Computed values

Task: estimate the HSE06 ΔSCF on r²SCAN+rVV10 geometries result for a Co atom (in C12H10Co2O6; bonded to 6 C and Co) of reacted dicobalt hexacarbonyl tert-butylacetylene (rearranged) on clean monoclinic HfO2(-111) slab (at a coverage of 0.76/nm²) (remark: not checked against measurements; other products may be lower; less sure, as electrons probably drifted into a level that the hole pulls down; less sure for a transition metal in a compound).
Answer: core-level Co 2p3/2 binding-energy shift (relative to Co bonded to 5 C and Co in gaseous CCTBA) -0.13 eV

Task: estimate the RPBE ΔSCF on r²SCAN+rVV10 geometries result for a C atom (bonded to 2 H, N and C; one of 4 alike) of intact adsorbed Hf(NEtMe)4 on uncovered (110) face of molybdenum (at a coverage of 0.65/nm²) (remark: its lab check passed, but had no case like this).
Answer: core-level C 1s binding energy (from the Fermi level, calibrated to one measured line) 285.57 eV